Calculated properties

Zr in CHA-type silica with 2 Ge was studied in PBE-D4, where its BE of H₂O equals 78.7 kJ/mol, its BE of CH₃CN equals 105 kJ/mol, its volumetric mass density equals 1.80 g cm⁻³ and its pore limiting diameter equals 3.6 Å.